Simulation summary

transition-state theory on rev-vdW-DF2//r2SCAN+rVV10 predicts that the reaction HfCpCl3 → C5H4Cl3Hf* + H* (by C-H scission; HfCpCl3 = trichloro(cyclopentadienyl)hafnium) at a full inhibitor layer of butanethiol (bound by BuSH → C4H9S* + ½ H2; 5.7 per nm²) on bare Ru(0001) (1.57 nm² cell, gas at 10 Pa) (remark: not checked against measurements; from a constrained structure, not a true saddle; the inhibitors move aside, over an unknown barrier; with estimated vibrations) has a log10 of the rate constant of the reaction from the adsorbed state in s⁻¹ (250 °C) of -41.6. transition-state theory on rev-vdW-DF2//r2SCAN+rVV10 gives the reaction [CH3O]* + Mo(PhEt)2 → [CH3O]Mo(PhEt)* + PhEt (Mo(PhEt)2 = bis(ethylbenzene)molybdenum) at a full inhibitor layer of trimethoxy(propyl)silane (bound by Si(nPr)(OMe)3 → SiC5H13O2* + CH3O*; 1.7 per nm²), less one molecule per cell, on clean (100)-oriented TiN surface (lateral cell area 1.78 nm², under 10 Pa of gas) (remark: not checked against measurements; from a constrained structure, not a true saddle; its electronic state is in doubt; with estimated vibrations) a log10 of the rate constant of the reaction from the adsorbed state in s⁻¹ (250 °C) of -10.6.